Simulation summary

At the LDA level, ReMo2S3Se2Te (Cm) (remark: doubtful: the cell and its end members may not have kept one structure) shows an enthalpy of mixing ΔH_mix from the Cm end members Mo3S3Se2Te and Re3S3Se2Te of 21.69 meV atom⁻¹.